First-principles data

SmNi2P2 in Fmmm, #69, +3% biaxial strain in the (001) plane, other dimensions held / HSE03 / near-Fermi-level density of states (DOS, window half-width ≈ 0.4 eV): 0.476 states/eV per atom / largest local spin magnetic moment μ_spin: 5.295 μ_B
Ga2S2Te in I41md, #109 / PET-OMAD-S (machine-learned potential) / mean atomic volume: 25.1 Å³/atom
Hg4SSeTe2 in P3m1, #156 / Stillinger-Weber (force field) / G_VRH: 16.25 GPa / E_VRH: 43.87 GPa / elastic stiffness coefficient c11: 70.04 GPa / elastic stiffness coefficient c12: 38.82 GPa / elastic stiffness coefficient c13: 35.86 GPa / elastic stiffness coefficient c33: 77.35 GPa
ZrIrNiSi2 in I-4m2, #119 / SevenNet-0 (machine-learned potential) / lowest zone-center optical phonon frequency (negative if imaginary): 100.4 cm-1
GaAlS2Se in Cm, #8, +1.2% uniaxial strain along [010] / r2SCAN meta-GGA / strain energy: 0.957 meV per atom / uniaxial stress (+ tensile, − compressive): 1.158 GPa
Ta2CN in Cmc21, #36 / GGA-PBEsol / room-temperature resistivity: 21.2 μΩ·cm
YCoSn2 in Cmcm, #63 / GGA-PBEsol / θD^el: 288.2 K
NbAg4 in I4/m, #87 / HSE06 hybrid DFT / mean atomic volume: 17.4 Å³/atom
rock salt HfN in Fm-3m, #225, +5.4% shear strain between [001] and [110] / vdW-DF3-opt2 / lowest zone-center optical phonon frequency (negative if imaginary): 490.9 cm-1
V2Sn3S7Se3 in P3m1, #156 / PBEsol+SOC / magnetization M: 0.14 Bohr magnetons per atom
Sc2BiGaO in P4/mmm, #123 / rMS-RPBEl / near-Fermi-level density of states (DOS, window half-width ≈ 0.4 eV): 0.650 states/eV per atom
LaCuGe2 in R-3m / DFT-LDA / mean atomic volume: 19.2 Å³/atom
Pt5Al in P4/mmm, #123 / MS1 / formation energy: -0.42 eV atom⁻¹
SrBr2 in Fm-3m, #225, on the lattice of BaBr2 / revPBE0 / theoretical minimum direct energy gap: 6.104 eV
Cd3SeC3 in P-6m2, #187, on the lattice of Ca3SeC3 / r2SCAN meta-GGA / average nearest-neighbor distance: 2.135 Å / average distance from the Cd site to its first coordination shell: 2.762 Å
AgMg2GaS4 in I-42m, #121 / SevenNet-0 (machine-learned potential) / mean atomic volume: 22.7 Å³/atom
YCuTl5 in P4/mmm, #123 / DFT-LDA (remark: without LO-TO splitting) / highest Γ-point phonon frequency: 151 cm-1
MnCrB2 in Amm2, on the lattice of WCrB2 / AM05 / near-Fermi-level density of states (DOS, window half-width ≈ 0.2 eV): 0.694 states/eV per atom / avg. Fermi velocity vF: 2.314 10⁵ m/s / spin polarization near the Fermi level: 25.84 % / largest local spin magnetic moment μ_spin: 2.303 μ_B
B2NP in R3m, #160 / GFN1-xTB (tight binding) / G_VRH: 171.7 GPa / E_VRH: 408.8 GPa / elastic stiffness coefficient c11: 425.5 GPa / elastic stiffness coefficient c12: 95.24 GPa / elastic stiffness coefficient c13: 94.10 GPa
YHf2N3 in P-3m1, #164 / r2SCAN+SOC / theoretical bandgap energy: 0.00 eV
ScZr3O in Pm-3m, #221 / SOGGA11 / lowest zone-center optical phonon frequency (negative if imaginary): 125.2 cm-1
Hf3Ti3Mo2Ga4 in C2/m, #12 / GGA-PBEsol / bulk modulus: 146 GPa
Zn3Hg2Te5 in R3m, #160 / PET-MAD-S 1.6 (machine-learned potential) / bulk modulus: 43 GPa
GaAl4NAs4 in Imm2, #44, at 6 GPa / r2SCAN meta-GGA / unit-cell edge length a: 3.778 Å / unit cell dimension b: 19.10 Å / unit cell dimension c: 5.205 Å / crystal density: 4.346 g/cm^3 / average nearest-neighbor distance: 2.202 Å / average distance from the N site to its 4 nearest neighbors: 2.011 Å
Mg2ZnS3 in P-3m1 / GGA-PBEsol / mean atomic volume: 16.8 Å³/atom
YMoO3 in Pnma, #62 / HSE06 hybrid DFT (remark: not the ground state) / largest local spin magnetic moment μ_spin: 1.926 μ_B
SrCa2S3 in P-3m1 / GAM / θD^el: 396.2 K
Sc3ZrCu2 in P4/mmm, #123 / r2SCAN meta-GGA / lowest zone-center optical phonon frequency (negative if imaginary): 93.84 cm-1
Bi2O2S in P-3m1, #164, -2% biaxial strain in the (0001) plane / AM05 (remark: without LO-TO splitting) / highest Γ-point phonon frequency: 381 cm-1
MgCN2 in R-3m, #166 / QSGW / theoretical minimum direct energy gap: 7.448 eV
Ba5Sb2OTe in P4/mmm / r2SCAN+rVV10 / mean atomic volume: 38.1 Å³/atom
Ta5WN6 in P-6, #174 / HSE06 hybrid DFT (remark: doubtful: it includes the strain energy of another functional's geometry) / formation energy: -1.06 eV atom⁻¹